Computed values

compound	symmetry	system	method	remark	result
Ti at the Σ5 (310)[001] symmetric tilt grain boundary in fcc Cu	-	substituting for Cu 2.7 Å from the boundary plane, one solute atom per 0.81 nm²	r²SCAN	this method missed its lab check	impurity segregation energy with respect to the substitutional position in bulk Cu (negative = attractive) -0.16 eV
gaseous SiH(OH)2	-	name: hydridodihydroxosilicon	binary-encounter-Bethe (BEB) theory on Hartree-Fock orbitals with an ωB97M-V threshold	not checked against measurements	total electron-impact ionization cross section at 70 eV 6.65 Å²; total electron-impact ionization cross section at 100 eV 6.63 Å²; total electron-impact ionization cross section at 200 eV 5.46 Å²; total electron-impact ionization cross section at 500 eV 3.30 Å²; total electron-impact ionization cross section at 1000 eV 2.02 Å²
amorphous SiO2 with 4.1 OH/nm²	-	reaction Mo(CO)6 → Mo(CO)5* + CO at a full inhibitor layer of 1,3-dimethylimidazol-2-ylidene (bound by IMe + H* → C5H9N2*; 0.7 per nm²), lateral cell area 1.45 nm², under 10 Pa of gas	transition-state theory on r2SCAN+rVV10	not checked against measurements; an unconfirmed saddle; one patch of a glass that a learned potential made; the slab has a lower form; with estimated vibrations	base-10 logarithm of the per-site net rate in s⁻¹ at 150 °C, assuming no competing reactions -6.4; base-10 logarithm of the per-site net rate in s⁻¹ at 250 °C, assuming no competing reactions -5.2; base-10 logarithm of the per-site net rate in s⁻¹ at 350 °C, assuming no competing reactions -4.4
loss of one F atom from adsorbed SiF4 to the W(110) surface, leaving SiF3* and F*	-	-	rev-vdW-DF2	not checked against measurements	ΔE_r (each adsorbed species calculated separately) -0.86 eV
amorphous Al2O3 with 7.2 OH groups/nm²	-	C atom (bonded to 3 H and N; one of 4 alike) of intact adsorbed SiMe2(NMe2)2, coverage 0.90 × 10¹⁴ cm⁻²	HSE06 ΔSCF on r2SCAN+rVV10 geometries	not checked against measurements; one small patch, and a learned potential made the glass; the surface is metastable, as it has a lower form	carbon 1s core-level shift (CLS) vs. the C atom with 3 H and one N as nearest neighbours in the free SiMe2(NMe2)2 molecule 0.27 eV
rutile SnO2	P42/mnm	interstitial Na	DD-RSH-CAM	-	shortest Na–O bond length, q = +1 1.99 Å
the gas-phase reaction Pt(MeCp)(CH3)3 → Pt(MeCp)(CH2)(CH3) + CH4	-	-	ωB97M(2)//PBE0-D3(BJ)	not checked against measurements	298 K enthalpy of reaction 82.6 kJ/mol
wurtzite AlN with Gd on 16.7% of the cation sites	-	(0001) film at -2% biaxial strain, one quasi-random Al40Gd8N48 cell, lowest unconstrained path found for polarization reversal in 48 formula units	r²SCAN	not checked against measurements	polarization reversal barrier 68.9 meV per formula unit
reaction MeCpH* → (MeCp)* + H* on Al/Sc-terminated Al3Sc(111)	-	MeCpH: 1-methylcyclopentadiene	rev-vdW-DF2	-	length of the breaking C-H bond in the transition state 1.47 Å; magnitude of the TS imaginary frequency with the slab atoms held fixed 892 cm^-1; net Bader charge of the adsorbate at the transition state -1.47 e; ZPE difference between transition state and initial state -0.15 eV
hydrogenated amorphous silicon carbonitride (SiCN:H) with 39% H (modelled as Si36N22C28H54)	-	reaction Si-H + H2 → Si-H + H2 of one molecule with one Si-H bond, at one 1.49 Å bond picked for a low transition state, with the attacked Si bonded to 1 H, 2 N and 1 C, and the leaving H to 1 Si, at the transition state	r2SCAN+rVV10	the glass is a bond-switching model; other bonds change too	interatomic distance from the attacked Si center to the leaving-group H 2.62 Å; Si–H attack distance (target atom to the attacking atom of the molecule) 2.35 Å; H(attacking)–H(transferred) distance 2.03 Å; r(H···H) between the transferring and leaving atoms 0.76 Å
HfO2 on Si(110) with an interfacial SiO2 layer	-	mean line of the regular Si atoms inside the amorphous SiO2 on the channel's lower face in a stack	r2SCAN ΔSCF on HSE06 geometries	one small model of the interface; the frozen core made Si's shifts 12% too large in test molecules; includes this model's interface dipole	Si 2p BE shift (reference: mean Si⁰ peak position inside the Si layer) 3.40 eV
reaction MoCp(CO)3* → Mo(CO)3* + (Cp)* on Mo(110)	-	-	harmonic transition-state theory on RPBE//rev-vdW-DF2	DFT didn't follow the whole path	log10(k_f/s⁻¹) at 200 °C -17.1; log10(k_f/s⁻¹) at 300 °C -11.8; log10(k_f/s⁻¹) at 400 °C -8.1; 300 °C reverse rate constant per site at unit coverages, log10(k/s⁻¹) -7.4
acid hydrolysis of the Si–Ge bond in the SiGe cluster model Si(GeH3)(OH)2-GeH3 by aqueous H3O⁺	-	direct reaction in 1 M etchant without forming an adduct, 3 extra explicit solvent waters	LC-ωPBE-D3(BJ)/SMD//B3LYP-D4	this method missed its lab check; the change with temperature is unreliable; probably too high, as the hydronium must stay beside the bond; ωB97M-V's barriers for Ge and SiGe are far above those from measured etch rates	log10(k_Eyring/s⁻¹) per bond at 80 °C with 1 mol/L etchant -9.6; log10(k_Eyring/s⁻¹) per bond at 160 °C with 1 mol/L etchant -7.6
AlSb	F-43m	coherent twin boundary on (111), a rotation twin, with 2×10²⁰ free holes per cm³	HSE06 on r2SCAN geometries	not checked against measurements; the cell has little or no gap	planar fault energy 11.9 mJ/m²
wurtzite Zn0.67Mg0.33O with 8.33% Li on the cation sublattice compensated by V_O on 4.17% of O sites	-	σ = 0, single SQS configuration, Zn28Mg16Li4O46	DFT-LDA	the same calculation in HSE06 missed its lab check	computed band-gap energy (counting any defect levels) 1.59 eV
TiN(111) with a mixed O/OH termination (O:OH = 2:1) filling all sites of the next N layer	-	C atom (in C5H9N2, which has no bond to the surface; bonded to H and 2 N) of reacted 1,3-dimethylimidazol-2-ylidene (turned into C5H9N2 (with H from the slab, with no bond to the surface)), coverage 1.08 × 10¹⁴ cm⁻²	RPBE ΔSCF on r2SCAN+rVV10 geometries	its lab check passed, but had no case like this; an idealized termination; other products may be lower; a charge-transfer final state, so the main line may lie higher	C 1s core-level binding energy (CLBE, Fermi-level reference, aligned to one measured peak) 286.79 eV